Task: estimate the r2SCAN+rVV10 result for As4TeSe5 (space group Cm).
Answer: magnetic moment 0.00 μB/atom